Simulation summary

Compound, Space group, Theory, Remark, Magnetic moment [μB per atom]
TmScBC2, I4mm, r2SCAN meta-GGA, 4f moments left out, 0.00